DFT results

r²SCAN predicts that the (101) Mg3Au2In surface (P4/mmm, No. 123) (slab thickness = 12.5 Å) has an average nearest-neighbor distance of 2.812 angstrom, a geometric slab thickness excluding atomic radii of 11.03 angstrom and a shortest nearest-neighbor distance of 2.680 angstrom.

r²SCAN gives the (010) surface of La2RhSn4 (Amm2) (11.5 Å film) (remark: doubtful: the cell's symmetry or starting geometry may have kept it from a lower structure) an E_surf of 1.1 J/m2.